* PbCs4Ge3Sb4 in Cm: BEEF-vdW (remark: doubtful: it includes the strain energy of another functional's geometry) energy of mixing from CsGeSb and CsPbSb in the P63mc structure 13.77 meV/atom
* Rh3W in P6_3/mmc, Ni_W, 1 in 6: r2SCAN+rVV10 density of states within about 0.4 eV of the Fermi level 0.788 states/eV per atom, spin polarisation near the Fermi level -1.75 %, net spin moment of the cell 2.086 μB, largest spin moment on one atom 1.089 μB
* MnCoS3 in P2_1/m: PBEsol shortest distance between two atoms 2.170 Å
* Hf4C3 in R-3m, (10-11) surface, 5.6 Å film: r2SCAN surface energy 3.28 J/m2
* In5AlP3Sb3 in Cm, neutral P-on-In antisite (site 3 of 5), 36-atom cell, from the pure elements: r2SCAN+SOC (remark: doubtful: it includes the strain energy of another functional's geometry) formation energy 2.25 eV
* Bi2SrO6 in P-31m: HSE06 computed widest gap near the Fermi level 2.937 eV, computed gap between filled and empty levels 2.937 eV; vs observed: optical gap 2.0 eV (diffuse reflectance)
* Nb3Au2 in I4/mmm: SOGGA density of states within about 0.4 eV of the Fermi level 0.665 states/eV per atom
* CuNi4Pt5 in P4/mmm: MACE-MPA-0 (machine-learned potential) bulk modulus 209 GPa
* PbSnBaTe3 in C2/m: PBEsol formation energy -0.78 eV/atom
* Ga4Nb2Ti in I4/mmm, (101) slab, 8.4 Å film: HSE06 work function 4.47 eV
* ZnAlPS in R3m, (11-20) surface, 13.4 Å film: mTASK ionization energy 6.12 eV
* Ni3B in I-4: PBEsol lowest optical phonon at the zone centre (negative if imaginary) 57.98 cm⁻¹